Compound, Space group, Method, Result
In₁₆O₁₇(102) surface, #8, DFT (r2SCAN), E_surf 0.7 J m⁻²
V₃Ti₂C₅, #12, anisotropic Eliashberg theory in r2SCAN, "anisotropic Eliashberg Tc with the r2SCAN functional (incl. SOC correction, if any) 6.7 K"
ScSb₃Te₆, #12, HSE06+D3, formation energy -0.4 eV/atom
Sc₂Y₂Te₃Se₂S₂, #2, DFT (r2SCAN), mass density 4.80 g/cm^3; decomposition energy (negative if stable) 68 meV per atom; atomization energy per atom 4.84 eV/atom